formula & space group & case & theory & remark & result \\
\hline
Cs2SnBr2Cl4 & I4/mmm, No. 139 & I_Br center, substitution level 1/8 & HSE06+SOC & - & computed energy separation between the highest filled and lowest empty states 2.743 eV \\
Cs2NaAuF6 & I4/mmm, No. 139 & - & DD-RSH-CAM & - & computed energy separation between the highest filled and lowest empty states 6.391 eV \\
PbBi2Po4 & R-3m, No. 166 & neutral Bi_i center, simulation box of 28 atoms & DFT-LDA & - & computed energy separation between the highest filled and lowest empty states 0.000 eV \\
NaH2S2O4 & C2 & As substituting for S (2-fold site), 1 in 8 & DD-r2SCANH & - & computed energy separation between the highest filled and lowest empty states 4.700 eV; total spin moment m_s of the cell 1 μB; maximum site-projected spin moment 0.393 μB \\
In7AlAs3Sb5 & P3m1, No. 156 & Sn_Al center, substitution level 1/4 & DFT (PBEsol) & doubtful: the moment doesn't fit the electron count, so bands are partly filled on this k-mesh & computed energy separation between the highest filled and lowest empty states 0.000 eV \\
CdSnAsSb & I212121, No. 24 & - & AM05 & - & computed energy separation between the highest filled and lowest empty states 0.000 eV \\
Pb6Sn2Se7Te & Pm & S substituting for Se (site 4 of 7), 1 in 14 & DFT-LDA & - & computed energy separation between the highest filled and lowest empty states 0.196 eV; computed widest gap in the density of states around E_F 0.215 eV \\
titanium trisulfide & P21/m, No. 11 & - & DFT (PBEsol) & - & computed energy separation between the highest filled and lowest empty states 0.164 eV \\
CaAs2 & Pnma, No. 62 & Te_As center (7-fold site), substitution level 1/16 & r2SCAN meta-GGA & - & computed energy separation between the highest filled and lowest empty states 0.000 eV \\
Ba2YAuO6 & Fm-3m & neutral Y-on-Au antisite, 40-atom cell & HSE06 hybrid DFT & - & computed energy separation between the highest filled and lowest empty states 0.000 eV \\
Cu2HgSiSe4 & Pmn21, No. 31 & Co_Cu center, substitution level 1/8 & HSE06 hybrid DFT & - & computed energy separation between the highest filled and lowest empty states 0.636 eV; total spin moment m_s of the cell 2 μB; maximum site-projected spin moment 1.895 μB \\
Ga6AlBAs8 & Pm & neutral H interstitial, 32-atom cell & DFT (PBEsol) & - & computed energy separation between the highest filled and lowest empty states 0.000 eV \\